Simulation summary

Compound	Symmetry	System	Theory	avg. NN distance rNN [Å]	Thickness between the outermost atoms [Å]	Mean layer spacing [Å]
AlOF	Pmmn	sheet, 3 layers	PBE+D3(BJ)	1.858	15.88	5.910